[DFT-LDA] Sn2Ge2Se3Te (Pm) (remark: doubtful: it includes the strain energy of another functional's geometry): ΔH_f = -0.22 eV/atom
[DFT (r2SCAN)] La2Rh4CoNiB2 (I4/mmm): ΔH_f = -0.56 eV/atom